Simulation summary

H2MnOCl2 (Pnma, No. 62)
functional: PBEsol+SOC
largest single-site spin moment (m_max): 4.466 μ_B
magnitude of the largest atomic orbital magnetic moment: 0.001 μ_B

Ba6S5Te (C2/m, No. 12), phosphorus-on-tellurium substitution, 1-in-4 replacement
functional: SOGGA11-X
remark: doubtful: differences from other cells or methods may come from unequal k-meshes, smearings or other settings
largest single-site spin moment (m_max): 0.330 μ_B

CrMgRbBr6, (11-20) film, ≈10-Å-thick layer
functional: WC
largest single-site spin moment (m_max): 2.876 μ_B

Ruddlesden–Popper Cr3Sr4O10, nitrogen-on-oxygen substitution (site 2 of 4), 10% N substitution
functional: r2SCAN meta-GGA
remark: not the ground state
largest single-site spin moment (m_max): 1.965 μ_B